First-principles data

| crystal | theory | long-wavelength birefringence in the independent-particle approximation | static refractive index in the independent-particle approximation |
|---|---|---|---|
| double perovskite Sr$_2$AlNbO$_6$ | r2SCAN with independent particles and HSE06's gap, at long wavelengths | 0.000 | 2.04 |